Simulation summary

* Ru(cyclo[C(C(CH3)2)CHCHC(CH3)CHCH]) adsorbed on Ru(10-11): rev-vdW-DF2 nearest-neighbor distance from adsorbate Ru to surface Ru 2.31 angstrom, closest C(ads)–Ru(surf) contact 2.16 angstrom, maximum C–C bond distance in the adsorbate 1.53 angstrom, Ru–C bond length in the adsorbate 2.12 angstrom